[r2SCAN meta-GGA] ordered VTa0.5Nb0.5O4 (Imm2), treated as non-magnetic (remark: doubtful: it includes the strain energy of another functional's geometry): energy difference E − E_FM (reference initialized as FM) = 785.4 meV per V atom
[LDA (VWN)] trirutile Ta2VO6, treated as non-magnetic (remark: doubtful: it includes the strain energy of another functional's geometry): energy difference E − E_FM (reference initialized as FM) = 197.7 meV per V atom
[DFT-LDA] VTaO4 (I-4m2), no spin (remark: doubtful: it includes the strain energy of another functional's geometry): energy difference E − E_FM (reference initialized as FM) = 187.3 meV per V atom
[r2SCAN meta-GGA] PbVO3 (P4mm), alternating spin-up and spin-down (100) planes (remark: doubtful: it includes the strain energy of another functional's geometry): energy difference E − E_FM (reference initialized as FM) = -9.01 meV per V atom